According to r2SCAN meta-GGA, Ti at the Σ17 (410)[001] symmetric tilt grain boundary in fcc Cu (one solute atom per 0.79 nm²) (remark: not checked against measurements) has a surface segregation energy from a substitutional site in bulk Cu, solute left at its as-cleaved site (negative if bound) of 0.15 eV.
According to r2SCAN with HSE06 band edges, a Ru interstitial in ordered Ga0.125Al0.875N [Cm, #8] (ordered phase of the alloy) (remark: a lower state may be missing; less sure for a partly filled d or f shell; an unsure finite-size correction; the host's gap may be too narrow) has a transition level ε(3+/2+) measured from the VBM of 0.81 eV and a transition level ε(3+/2+) measured down from the CBM of 4.42 eV.
At the ωB97M-V/SMD//B3LYP-D4 level, Si–Si bond oxidation by H2O2 in the presence of HCl in water (SiH(SiH3)2-SiH3 cluster model of Si) (3 extra waters included explicitly, relative to the preassociated etchant at 1 M, single-step oxidation path) (remark: this method missed its lab check) shows a Gibbs free energy barrier at 25 °C (largest rise from the reactants or any preceding minimum) of 142.9 kJ mol⁻¹ and a log10 k (Eyring, per bond, k in s⁻¹, 25 °C, 1 M preassociated etchant) of -12.2.
According to rev-vdW-DF2, surface decomposition of SiBrCl* to SiBr* + Cl* on the Si termination of TiSi2(111) in the C54 phase (remark: this method missed its lab check; the saddle has no imaginary mode on a rigid slab; the surface itself rearranges) has an E_a from the adsorbed reactant of 0.49 eV.
According to ωB97X-D3(BJ), gaseous AlCl(AsH3)⁻ (doublet, anion of: (arsine)chloroaluminium) has a Hirshfeld charge q(Al) of -0.42 e, a Hirshfeld charge q(Cl) of -0.44 e, a Hirshfeld charge on the arsine ligand of -0.15 e, an integrated spin density on the Al atom (Hirshfeld partitioning) of 0.63, an integrated spin density on the Cl atom (Hirshfeld partitioning) of 0.05 and a Hirshfeld spin population on the arsine ligand of 0.32.
At the LC-ωPBE-D3(BJ)/SMD//B3LYP-D4 level, Si-Si bond cleavage in SiH2(SiH3)-SiH3 (a cluster model of silicon) by HF2⁻ in aqueous solution (associative attack at 1 molar etchant, with 3 more water molecules included explicitly) (remark: this method missed its lab check) shows a free energy of the pre-reaction complex with respect to the isolated reactants at 25 °C of 30.1 kJ mol⁻¹, a Gibbs activation energy ΔG‡ of TS1 measured from the separate reactants (2 H transfers with formation of the Si-F bond, 25 °C) of 77.3 kJ mol⁻¹, a relative free energy ΔG of the adduct IM1 at 25 °C (separated reactants taken as zero) of 72.5 kJ mol⁻¹, a G_rel of intermediate 2 after bond scission and attachment of a new group to the center (25 °C, reference: separated reactants) of 122.4 kJ mol⁻¹, a relative free energy ΔG of the bond-cleaved intermediate Int3 bearing a new group on the centre at 25 °C (separated reactants taken as zero) of 120.7 kJ mol⁻¹ and a Gibbs free energy of the fourth transition state (2 H transfers) relative to the separated reactants at 25 °C of 117.0 kJ mol⁻¹.
At the r2SCAN + Kubo-Greenwood on PBEsol geometries level, Ge randomly substituted for Si in nickel monosilicide [Pnma, #62] (concentration 12% on the silicon sublattice, 6.2 per 100 sites overall, frozen ions, orientationally averaged) (remark: not checked against measurements; the extrapolation to zero broadening is over 20% unsure; may be somewhat high, as the method gives the perfect crystal a resistivity too) shows an electrical resistivity in the T → 0 limit of 3.4 μΩ-cm and a residual electrical resistivity normalized by defect concentration of 0.54 μΩ cm per % of sites.
At the ωB97M-V//PBE0-D3(BJ) level, the gas-phase reaction AlMe2Cl(PH3) → AlMe2Cl + PH3 (remark: this method missed its lab check) shows a bond-breaking enthalpy at 298 K of 45.2 kJ mol⁻¹, a Gibbs energy change on reaction at 298 K and 1 bar of 3 kJ mol⁻¹, a Gibbs energy change on reaction at 500 K and 1 bar of -25 kJ mol⁻¹ and a Gibbs energy change on reaction at 700 K and 1 bar of -53 kJ mol⁻¹.
At the HSE06 on r2SCAN geometries level, a Zn atom (bonded to 4 O; 3.35 Å from the defect) at an O vacancy holding one H (charge +1; as H on metal; the missing O was bonded to 1 In and 2 Ga; nearest metals Ga at 1.9 Å, Ga at 2.1 Å, In at 2.3 Å, Zn at 2.8 Å and Zn at 3.1 Å) in amorphous InGaZnO4 (remark: such values missed their lab check; a learned potential made the glass; includes a lasting rearrangement of the glass) shows a ⁶⁷Zn quadrupole coupling C_Q (eQV_zz/h) of 21.6 MHz.
At the B2GP-PLYP-D3(BJ)//ωB97X-D3(BJ) level, the gas-phase dissociative ionization e⁻ + Mo(C4H6)(CO)3 → Mo(C4H6)(CO)2⁺ + CO + 2 e⁻ (ligand: butadiene) (remark: not checked against measurements; a ground state's spin is unsure) shows a thermochemical threshold at 0 K of 9.24 eV.
At the r2SCAN meta-GGA level, a complex of a C-for-O substitution and a C-for-O substitution in ferroelectric orthorhombic hafnia (ground-state structure at each charge state q) (remark: not checked against measurements) shows a relaxation volume ΔV_rel of the 0 charge state of 6.7 Å3, a biaxial strain coefficient of the formation energy, (001) plane, tensile strain positive, charge state q = 0 of -354 meV/% and a formation energy change per unit tensile strain under [100] uniaxial stress, defect charge 0 of -138 meV/%.
According to HSE06 on r2SCAN geometries, an In atom (bonded to 5 O; 3.96 Å from the defect) at an O vacancy holding one H (charge +1; as H on metal; the missing O was bonded to 2 In and 1 Ga; nearest metals Ga at 1.6 Å, In at 2.2 Å, In at 2.6 Å, In at 3.2 Å and In at 3.6 Å) in amorphous In-Ga-Zn-O (In:Ga:Zn = 3:1:1) (remark: such values missed their lab check, which had only other elements; a learned potential made the glass) has a ¹¹⁵In quadrupole coupling C_Q (eQV_zz/h) of 324 MHz.
At the optB88-vdW//r2SCAN+rVV10 level, the reaction [C2H3O2]* + HfCp(OMe)3 → OMe* + [C2H3O2]Hf(C5H5)(OMe)2 (HfCp(OMe)3 = (cyclopentadienyl)trimethoxohafnium) at a full inhibitor layer of acetic acid (bound by AcOH + OH* → C2H3O2* + H2O; 3.4 per nm²), less one molecule per cell, on amorphous SiO2 with 4.1 OH per nm² (1.45 nm² cell) (remark: not checked against measurements; one patch of a glass that a learned potential made; the slab has a lower form) shows a ΔE‡ relative to the separated reactants of -0.20 eV, an activation energy E_a referenced to the adsorbed state of 1.07 eV, a final-state energy with products adsorbed, relative to reactants at infinite separation of -1.07 eV and a reaction energy from the separated reactants to the separated products of -0.33 eV.
At the r2SCAN meta-GGA level, an extra aluminum atom in a low-density model of amorphous SiO2 (for q = +2, averaged over cells with only the lowest-energy site of each counted) (remark: the glass is a bond-switching model; charge or spin leaves the guest in some cells) shows a Bader charge of Al of 2.60 e and a net magnetic moment (spin) of 1 Bohr magnetons.
According to RPBE + a Boltzmann size-effect model, dinickel boride [I4/mcm, #140] (grain-boundary-free, perfectly rough surfaces (p = 0), orientationally averaged) (remark: not checked against measurements; its bulk resistivity comes from a calculation that missed its lab check) has a ρ_film (5 nm, 295 K) of 18.3 μΩ-cm, a ρ_film (10 nm, 295 K) of 14.0 μΩ-cm, a ρ_film (20 nm, 295 K) of 11.8 μΩ-cm and a ρ_film (50 nm, 295 K) of 10.4 μΩ-cm.
According to r2SCAN+rVV10//rev-vdW-DF2, the reaction cyclo[C(C)CCHC(CC)CHCH]* → CCHC(CC)CHCHCC* on Ru(0001) precovered with 9.8 O per nm² (surface cell area 1.02 nm²) (remark: the same calculation in rev-vdW-DF2 missed its lab check on clean surfaces' barriers; the layer rearranges into a higher form than its reference, and a lower one may exist; an adsorbed state may be short-lived) has a reverse activation barrier from the adsorbed product of 0.91 eV.